Simulation summary

PBEsol0 gives MgInAlO4 in R3m a calculated bandgap of 4.9 eV.

TM gives VIr2Zn in P4/mmm (at 8 GPa) a calculated bandgap of 0.0 eV.

r2SCAN gives Cd3ZnC4N8 in R-3m a density ρ of 4.637 g cm⁻³, a mean nearest-neighbor separation of 1.498 Å, a cell length a of 6.961 Å, a unit-cell edge length c of 14.41 Å, a mean Cd–neighbor distance (6 nearest neighbors) of 2.366 Å and a mean Zn–neighbor distance (6 nearest neighbors) of 2.221 Å.

SCAN gives NbRuIrCu in Pmmm an average volume per atom of 14 Å^3/atom.

LAK gives Al2PdIr2FeTi2 in P-4m2 a D(E) averaged from about 0.2 eV below to about 0.2 eV above EF of 0.411 states/eV per atom, a spin polarization ratio near the Fermi energy of 20.69 % and a largest atomic spin magnetic moment of 1.947 μ_B.

MS0 gives Ir2MgGa in Fm-3m an average volume per atom of 14 Å^3/atom.

Experiment gives SiC (3C, F-43m) a smallest direct gap of 6.0 eV (298 K). LDA (VWN) predicts that SiC in P-6m2 has a calculated direct band gap of 1.932 eV.

PET-OMAD-S (machine-learned potential) gives InRuZr2 in P4/mmm (under an applied pressure of 8 GPa) an average volume per atom of 18 Å^3/atom.